Computed values

amorphous HfO2 on amorphous SiO2, added F atom (bonded to 2 Hf at 2.13 to 2.17 Å with an angle of 101°; 1.2 Å into the amorphous HfO2 from the interface) at an O vacancy with added F (charge +1; 1.2 Å into the amorphous HfO2 from the interface) in a stack
functional: HSE06 ΔSCF
remark: atoms' shifts narrowly missed their lab check; one small model of the interface; includes a wider rearrangement of the stack
XPS binding energy of F 1s from the valence-band edge of amorphous HfO2, with single-line calibration to experiment: 683.09 eV